First-principles data

We ran r²SCAN on the Zr-Fe compound Zr7Fe22 (space group Fm-3m, no. 225) and found that its density is 7.47 g/cm³, its energy above competing phases is 38 meV/atom, its cohesive energy is 5.03 eV/atom and its states at Fermi level is 0.51 per eV per atom.
We ran r²SCAN on the (10-11) surface of Pt5Al2O4 (platinum aluminum oxide) (space group R3m, no. 160) and found that its surface energy is 1.62 J/m2.